Calculated properties

| crystal | space group | case | functional | remark | result |
|---|---|---|---|---|---|
| RhAl | Pm-3m | dissolved Bi, rich limits set by the pure elements or spontaneous vacancies, ignoring other compounds | r2SCAN meta-GGA | this method missed its lab check; this route is in doubt | equilibrium activation energy of diffusion by Al vacancies, from its most stable site (Rh-rich) 1.43 eV; equilibrium activation energy of diffusion by Al vacancies, from its most stable site (Al-rich) 3.25 eV |
| PtAl2 | Fm-3m | Be dissolved, element-rich limits at μi = μi(pure element) or where a vacancy formation energy reaches zero, other compounds neglected | RPBE on r2SCAN geometries | the same calculation in r2SCAN missed its lab check | equilibrium activation energy of diffusion by Al vacancies, from its most stable site (Pt-rich) 1.62 eV; equilibrium activation energy of diffusion by Al vacancies, from its most stable site (Al-rich) 4.07 eV |
| NbAl3 | I4/mmm | Mn dissolved, element-rich limits at μi = μi(pure element) or where a vacancy formation energy reaches zero, other compounds neglected | RPBE on r2SCAN geometries | the same calculation in r2SCAN missed its lab check | equilibrium activation energy of diffusion by Al vacancies, from its most stable site (Nb-rich) 2.72 eV; equilibrium activation energy of diffusion by Al vacancies, from its most stable site (Al-rich) 4.67 eV |